Computed values

When GaAl₂P₂N (Imm2) is calculated with mBEEF, the formation energy is -0.61 eV atom⁻¹.
We ran optB88-vdW on InAl4Sb3As2 (R3m) (remark: doubtful: it includes the strain energy of another functional's geometry) and found that its formation energy is -0.28 eV atom⁻¹.
When PtSi₂ (Fm3̄m) is calculated with r2SCAN, the formation energy is -0.43 eV atom⁻¹.
When SbAsSSe₂ (C2/m) is calculated with HSE06+D3(BJ), the formation energy is -0.20 eV atom⁻¹.
When TaRh2 (Cmmm) is calculated with RPA@r2SCAN, the formation energy is -0.60 eV atom⁻¹.
We ran r2SCAN on TaNbWRu₃ (Pm) and found that its formation energy is -0.22 eV atom⁻¹.
We ran N12 on TaCu₅ (P6̄2m) and found that its formation energy is 0.14 eV atom⁻¹.
When Ca₂FeO₃ (P3̄m1) is calculated with RPA@r2SCAN, the formation energy is -2.58 eV atom⁻¹.
When LiCa₂AsO (P4/mmm) is calculated with HSE06, the formation energy is -1.88 eV atom⁻¹.
When NbReSeTe₃ (P3m1) is calculated with vdW-DF-C09, the formation energy is -0.21 eV atom⁻¹.
We ran HSE06 on Mo2RuAl (Immm) and found that its formation energy is -0.36 eV atom⁻¹.
When Sr₃Bi₂ (P3̄m1) is calculated with SevenNet-0 (machine-learned potential), the formation energy is -0.90 eV atom⁻¹.
When Ir2AgZn4 (Cmmm) is calculated with SevenNet-l3i5 (machine-learned potential), the formation energy is -0.20 eV atom⁻¹.
When Ag₂SnSe₂Te (Cmc2₁) is calculated with r2SCAN, the formation energy is -0.24 eV atom⁻¹.
We ran r2SCAN on SrAu2MgGe (Imm2) and found that its formation energy is -0.61 eV atom⁻¹.
When NaCuSe (P6̄m2) is calculated with r2SCAN, the formation energy is -0.73 eV atom⁻¹.